HSE06 on r2SCAN geometries run on a-InGaZnO4 model prepared by cooling at 270 K/ps, O atom (bonded to 2 In and 2 Zn; 2.78 Å from the defect) at an O vacancy (charge +2; the missing O was bonded to 1 In, 1 Ga and 2 Zn; nearest metals In at 2.4 Å, Zn at 2.4 Å, Ga at 2.6 Å, Zn at 3.0 Å and Zn at 3.2 Å) (remark: such values missed their lab check; a learned potential made the glass) finished: electric quadrupole coupling constant C_Q of the O-17 nucleus = 2.64 MHz